DFT results

Q: What does r2SCAN give for ZrTaC2 (I41/amd)?
A: The formation energy is -0.87 eV/atom.

Q: What does PBE0 give for Ba3Sr3Be2O8 (R32)?
A: The formation energy is -2.73 eV/atom.

Q: What does r2SCAN give for BaZr4Tc3Sb (No. 129)?
A: The formation energy is -0.59 eV/atom.

Q: What does HSE06 give for Se9S2 (No. 5)?
A: The formation energy is 0.01 eV/atom.

Task: estimate the r2SCAN result for ScBS3 (No. 148).
Answer: formation energy -1.22 eV/atom

Q: What does HSEsol give for AgBiCu15Ga8Al7Te32 (P-4)?
A: The formation energy is -0.41 eV/atom.

Task: estimate the r2SCAN+U result for CaFe15ScGe7O32 (No. 1).
Answer: formation energy -1.85 eV/atom

Task: estimate the r2SCAN result for Sc2VO4 (No. 2).
Answer: formation energy -3.34 eV/atom

Q: What does r2SCAN+rVV10 give for Li4Pb (I4/m)?
A: The formation energy is -0.33 eV/atom.
Experimentally, Li4Pb (γ) has a formation enthalpy of -176 kJ/mol, or -0.365 eV/atom.

Task: estimate the r2SCAN result for Ba4IrO7 (Pc).
Answer: formation energy -2.35 eV/atom

Task: estimate the r2SCAN result for CaCoSi (No. 62).
Answer: formation energy -0.33 eV/atom

Task: estimate the r2SCAN result for SrCo2Al9 (No. 191).
Answer: formation energy -0.40 eV/atom

Task: estimate the optB86b-vdW result for Bi5InO6(NO3)4F2 (No. 3).
Answer: formation energy -1.06 eV/atom

Task: estimate the r2SCAN result for Mg3Os2O8 (C2/m).
Answer: formation energy -1.98 eV/atom

Q: What does HSE06 give for KSbS2 (No. 148)?
A: The formation energy is -0.77 eV/atom.

Task: estimate the B3LYP result for Cu12SnSi5O18 (No. 1).
Answer: formation energy -1.59 eV/atom